With ωB97X-D3(BJ), we obtain for the gas-phase protolysis Ru(acac)2(CO)2 + HI → Ru(acac)I(CO)2 + Hacac (Hacac: acetylacetone (enol), acac: acetylacetonate) a length of the newly formed Ru–I bond in the first product of 2.57 Å, a first-product Mayer bond order for the newly created Ru–I bond of 1.19, a Hirshfeld atomic charge of ruthenium in product 1 of 0.38 e, a length of the newly formed H–O bond in the second product of 1.01 Å and a MBO(H–O) for the new bond in the second product of 0.86.